gaseous MoEt6 was studied in PBE0-D3(BJ), where its dipole moment equals 1.22 D, its E_HOMO equals -6.29 eV, its computed ε_LUMO − ε_HOMO equals 4.55 eV, its ZPE equals 1029.1 kJ mol⁻¹, its absolute entropy at 298 K (standard state) equals 595 J/(mol K) and its ω of the strongest IR band (harmonic) equals 3030 1/cm.
gaseous GeHI2 (name: diiodogermyl radical) was studied in ωB97M-V without VV10//ωB97X-D3(BJ), where its dipole moment equals 1.12 D.